Compound  Symmetry  Theory  Mean hole mass [mₑ]
Cr₂TeO₆  No. 136  r²SCAN+U, averaged at 300 K  5.21
La₂SrH₄O₂  No. 139  r²SCAN, averaged at 300 K  0.60